With r2SCAN+rVV10//rev-vdW-DF2, we obtain for CHCCHCCCHCHO adsorbed on Ru(10-11) (remark: the same calculation in rev-vdW-DF2 missed its lab check) a chemisorption or physisorption energy (negative if bound) of -8.50 eV and a ΔE$_f$ (vs. CH$_4$(g), H$_2$O(g), H$_2$(g)) of 6.77 eV.